First-principles data

Mg₂NTe (P6₃/mmc, No. 194) / r2SCAN / K_0 81 GPa
barium magnesium fluoride (Ba₆Mg₁₁F₃₄) (P1̄, No. 2) / r2SCAN / K_0 67 GPa
copper(II) telluride (P4/nmm, No. 129) / r2SCAN+D4 / K_0 33 GPa
sodium tin sulfide (Na₂Sn₂S₃) (Cm, No. 8) / r2SCAN / K_0 22 GPa